Calculated properties

Calculations on an O atom (in C6H18N3O3Sn; bonded to O and C; accepting an H bond from O) of the adsorbed product of the step O-Sn(NMe2)3* + O3 → O-Sn(NMe2)2(NMeCH2-OOOH)* (earlier: Sn(NMe2)4 binds at O-H and loses NMe2 as HNMe2) on hydroxylated α-cristobalite SiO₂(101) (single silanols, 4.9 OH/nm²) (coverage 0.61 per nm²) with r2SCAN ΔSCF on r2SCAN+rVV10 geometries (remark: not checked against measurements; the product may have lower forms) yield an initial-state contribution to the O 1s core-level shift relative to O bonded to O in gas-phase O₃ of -0.53 eV.